| Crystal | Symmetry | System | Method | Remark | Result |
|---|---|---|---|---|---|
| diamond(100)-(2×1), with one H on each dimer atom | - | surface C atom (bonded to 3 C, and to O of the adsorbate; level with the adsorbate-free surface's top heavy atom) beside reacted atomic O (turned into OH (with H from the slab, on C)), coverage 0.99 per nm² | r2SCAN+rVV10 | other products may be lower | d_min(C–C) 1.54 angstrom; length of the longest carbon–carbon bond 1.63 angstrom; length of the C-O bond to the adsorbed species 1.42 angstrom |
| a bilayer of GaSe-type Ga2SSe (S-Ga-Ga-Se from the bottom) on ZrS2 in AbC AbbA stacking | - | sites lettered from the bottom, anions in capitals, strained to a common lattice | optB86b-vdW | not checked against measurements | valence band edge Ev relative to the vacuum above the top surface -5.942 eV; E_CBM w.r.t. the vacuum above the top surface -5.164 eV |
| wurtzite AlN | P6_3mc | Hf substituting for Al paired with Mg substituting for Al (Hf(Al)–Mg(Al)), charge +1, spin 1/2, about Cs symmetry, nucleus: Mg with 4 N at 1.99 to 2.18 Å, part of the defect, 2.18 Å from the atom with the most spin | HSE | the isotropic part lacks core polarization | isotropic part of the ²⁵Mg hyperfine tensor 7.78 MHz; b(²⁵Mg) = (A∥ − a)/2 -2.21 MHz |
| CH3CH2I* → C2H5* + I* on Rh(111) precovered with 6.0 Cl/nm² | - | 1.01 nm² cell | RPBE//rev-vdW-DF2 | not checked against measurements | reaction energy for separately adsorbed reactants and products -0.35 eV |
| cubic Cu | Fm-3m | in shear on (110) along [001], other stresses relaxed | r²SCAN | past the first instability in r2SCAN | strain along the plane normal under 17.5% shear -0.7 % |
| a-GaZnO (Ga:Zn = 1:5) | - | O atom (bonded to 1 Ga and 2 Zn at 1.81 to 1.99 Å), defect-free, quenched sample 3 | r²SCAN | such values missed their lab check; a learned potential made the glass | oxygen-17 quadrupolar coupling C_Q -4.15 MHz; EFG tensor asymmetry 0.87 |
| CH3NCH2 on Al-terminated Ni2Al3(10-11) | - | - | r2SCAN+rVV10//rev-vdW-DF2 | the same calculation in rev-vdW-DF2 missed its lab check | surface binding energy of the adsorbate, Eb (negative if bound) -2.68 eV; ΔE_form with CH4, NH3 and H2 gases as the energy reference 0.81 eV |
| a single Ni adatom on Au(111) under 1.5% of biaxial tension | - | - | transition-state theory on RPBE with r2SCAN+rVV10's prefactor | not checked against measurements; the prefactor is assumed, and may be tenfold off | rate per path of the adatom exchange mechanism with a surface-layer atom at 25 °C 300000 s⁻¹; rate per path of the adatom exchange mechanism with a surface-layer atom at 100 °C 7.9e+06 s⁻¹; rate per path of the adatom exchange mechanism with a surface-layer atom at 250 °C 3.3e+08 s⁻¹; rate per path of the adatom exchange mechanism with a surface-layer atom at 400 °C 2.6e+09 s⁻¹ |